Computed values

formula  system  functional  remark  result
single H atom on freestanding pristine 1L h-BN  at the TS for diffusion through the layer  r²SCAN+rVV10  bonds of the sheet break open  calculated gap between the highest occupied and lowest unoccupied states at Γ for a sheet supercell of 72 atoms 2.70 eV
single Se atom on freestanding pristine 1L h-BN  at its landing site  HSE06-D3(BJ) on r²SCAN+rVV10 geometries  -  calculated gap between the highest occupied and lowest unoccupied states at Γ for a sheet supercell of 72 atoms 3.61 eV
one Kr atom on free-standing monolayer h-BN with a ten-atom hole (two fused rings) whose 8 rim atoms each carry one H  the relaxed defect's two sides differ, and one is called the upper, in its physisorption well on the way out below  HSE06-D3(BJ) on r²SCAN+rVV10 geometries  -  calculated gap between the highest occupied and lowest unoccupied states at Γ for a sheet supercell of 94 atoms 5.63 eV
isolated Ne atom on free-standing pristine single-layer 1H-MoSe2  at the TS for diffusion through the layer  HSE06-D3(BJ) on r²SCAN+rVV10 geometries  -  calculated gap between the highest occupied and lowest unoccupied states at Γ for a sheet supercell of 81 atoms 1.31 eV
one He atom on free-standing monolayer h-BN with a ten-atom hole (two fused rings) whose 8 rim atoms each carry one H  at the permeation transition state, relaxed defect with two inequivalent sides, one labeled upper  HSE06-D3(BJ) on r²SCAN+rVV10 geometries  -  calculated gap between the highest occupied and lowest unoccupied states at Γ for a sheet supercell of 94 atoms 5.63 eV
one HF molecule on free-standing pristine hexagonal bilayer SiO2  in its well within the opening  HSE06-D3(BJ) on r²SCAN+rVV10 geometries  -  calculated gap between the highest occupied and lowest unoccupied states at Γ for a sheet supercell of 84 atoms 7.36 eV
one CO2 molecule on free-standing monolayer h-BN with a six-atom hole (one ring) whose 6 rim atoms each carry one H  chemisorbed  HSE06-D3(BJ) on r²SCAN+rVV10 geometries  bonds of the sheet break open; the molecule pulls one of the sheet's atoms from its place; one such state, which may not be the lowest  calculated gap between the highest occupied and lowest unoccupied states at Γ for a sheet supercell of 72 atoms 5.45 eV
single krypton atom on a perfect, unsupported hexagonal SiO2 double layer  physisorbed  HSE06-D3(BJ) on r²SCAN+rVV10 geometries  -  calculated gap between the highest occupied and lowest unoccupied states at Γ for a sheet supercell of 84 atoms 7.34 eV
one Xe atom on free-standing monolayer h-BN with a six-atom hole (one ring) whose 6 rim atoms each carry one H  at the TS for diffusion through the layer  r²SCAN+rVV10  -  calculated gap between the highest occupied and lowest unoccupied states at Γ for a sheet supercell of 72 atoms 4.86 eV
isolated He atom on free-standing pristine single-layer 1H-WS2  in its well within the opening  r²SCAN+rVV10  -  calculated gap between the highest occupied and lowest unoccupied states at Γ for a sheet supercell of 81 atoms 0.89 eV
single Ne atom on free-standing single-layer 1H-MoS2 with a monovacancy in the upper S plane  in its physisorption well on the upper side  HSE06-D3(BJ) on r²SCAN+rVV10 geometries  -  calculated gap between the highest occupied and lowest unoccupied states at Γ for a sheet supercell of 80 atoms 1.72 eV
single He atom on free-standing single-layer 1H-MoS2 with a monovacancy in the upper S plane  in its physisorption well on the upper side  r²SCAN+rVV10  -  calculated gap between the highest occupied and lowest unoccupied states at Γ for a sheet supercell of 80 atoms 1.25 eV
one Ar atom on free-standing monolayer h-BN with a divacancy  at the transition state for passing through  HSE06-D3(BJ) on r²SCAN+rVV10 geometries  bonds of the sheet break open  calculated gap between the highest occupied and lowest unoccupied states at Γ for a sheet supercell of 70 atoms 3.58 eV
one H2 molecule on free-standing monolayer 1H-MoS2 with one S vacancy in the upper face  in its physisorption well on the upper side  r²SCAN+rVV10  the molecule can also react with the sheet  calculated gap between the highest occupied and lowest unoccupied states at Γ for a sheet supercell of 80 atoms 1.25 eV
single Se atom on free-standing single-layer 1H-WS2 with a monovacancy in the upper S plane  where it lands from below  HSE06-D3(BJ) on r²SCAN+rVV10 geometries  -  calculated gap between the highest occupied and lowest unoccupied states at Γ for a sheet supercell of 80 atoms 1.81 eV
one Ar atom on free-standing pristine hexagonal bilayer SiO2  in its well within the opening  HSE06-D3(BJ) on r²SCAN+rVV10 geometries  -  calculated gap between the highest occupied and lowest unoccupied states at Γ for a sheet supercell of 84 atoms 7.41 eV
one Ne atom on free-standing monolayer h-BN with a triangular nine-atom hole (six B and three N) whose 9 rim atoms each carry one H  in its physisorption well  HSE06-D3(BJ) on r²SCAN+rVV10 geometries  -  calculated gap between the highest occupied and lowest unoccupied states at Γ for a sheet supercell of 96 atoms 5.26 eV
one S atom on free-standing monolayer h-BN with a divacancy  where it lands  HSE06-D3(BJ) on r²SCAN+rVV10 geometries  bonds of the sheet break open  calculated gap between the highest occupied and lowest unoccupied states at Γ for a sheet supercell of 70 atoms 3.82 eV
individual P atom on a suspended single-layer h-BN membrane with an isolated nitrogen monovacancy  at the permeation transition state, relaxed defect with two inequivalent sides, one labeled upper  HSE06-D3(BJ) on r²SCAN+rVV10 geometries  -  calculated gap between the highest occupied and lowest unoccupied states at Γ for a sheet supercell of 71 atoms 4.69 eV